Simulation summary

According to HSE06-D3(BJ)//r2SCAN+rVV10, an inhibitor layer of dichlorodimethylsilane (bound by SiMe2Cl2 + H* → SiC2H6Cl* + HCl) on amorphous HfO₂ film surface with an areal OH density of 6.7/nm² (1.19 nm² cell) (remark: r2SCAN+rVV10 missed its lab check on layers' densities and losses; one patch of a glass that a learned potential made) has a reaction energy per added molecule (from 0 to 0.8 per nm²) of -0.73 eV.
At the rev-vdW-DF2//r2SCAN+rVV10 level, tetrakis(dimethylamido)hafnium adsorbed on a full inhibitor layer of benzoic acid (bound by PhCOOH → C7H5O2* + ½ H2; 2.0 per nm²), less one molecule per cell, on clean W(110) surface (1.48 nm² cell) (remark: not checked against measurements) shows a molecular adsorption energy (negative if bound) of -1.66 eV.
At the r2SCAN+rVV10 level, the reaction [C3H4F3S]* + Ru(tmm)(CO)3 → [C3H4F3S]Ru(tmm)(CO)2* + CO (Ru(tmm)(CO)3 = tricarbonyl(trimethylenemethane)ruthenium) at a full inhibitor layer of CF3C2H4SH (bound by CF3C2H4SH → C3H4SF3* + ½ H2; 5.7 per nm²) on clean Ru(0001) surface (1.57 nm² cell) (remark: not checked against measurements; from a constrained structure, not a true saddle; its electronic state is in doubt) shows a transition-state energy (relative to the separated reactants) of 9.07 eV and an activation barrier (from the adsorbed state) of 9.38 eV.
According to transition-state theory on rev-vdW-DF2//r2SCAN+rVV10, Mo(CO)6 adsorbed on a full inhibitor layer of acetylacetone (enol) (bound by Hacac → C5H7O2* + ½ H2; 3.4 per nm²) on pristine (100) surface of TiN (1.78 nm² cell, gas at 10 Pa) (remark: not checked against measurements; its electronic state is in doubt; with estimated vibrations) has a log10 of the equilibrium fractional coverage by the intact molecule, ignoring reactions (250 °C) of -10.3.
At the optB88-vdW//r2SCAN+rVV10 level, the reaction MoCl5 → MoCl4* + Cl* (opening one of the surface's Si-O bonds) on (101) face of α-cristobalite (SiO₂) bearing 4.9 chlorine atoms per square nanometer (1.63 nm² cell) (remark: not checked against measurements) shows a reaction energy (from the separated reactants to the adsorbed products) of 1.35 eV.